aminated m-HfO₂(001) surface with bridging NH₂ and bridging OH coverages of 3.8 and 3.8 nm⁻², respectively, surface Hf atom (bonded to 5 O and N, and to Cl of the adsorbate; 1.2 Å below the adsorbate-free surface's top heavy atom) beside the adsorbed product of the step N-H* + HfCl4 → N-HfCl3* + HCl, at a coverage of 0.95/nm²
functional: HSE06 ΔSCF on r2SCAN+rVV10 geometries
remark: its lab check passed, but had no case like this; the surface is metastable, as it has a lower form; the product may have lower forms; less sure for a transition metal in a compound
Hf 4f7/2 CLS relative to the substrate component: -0.22 eV

α-cristobalite SiO2(101) with 4.9 single silanols per nm², Hf atom (in C6H19BHfN3O2; bonded to 3 N and O, and to O of the surface) of the adsorbed product of the step B-O-H* + Hf(NMe2)4 → B-O-Hf(NMe2)3* + HNMe2 (earlier: BCl3 binds at O-H and loses Cl as HCl, then H2O replaces the grafted group's Cl with OH, releasing HCl (twice)), coverage 0.61 per nm²
functional: PBEsol ΔSCF on r2SCAN+rVV10 geometries
remark: not checked against measurements; the product may have lower forms; less sure for a transition metal in a compound
ΔE_b(Hf 4f7/2) with respect to Hf with 4 N nearest neighbors in gaseous Hf[N(CH3)2]4: 0.63 eV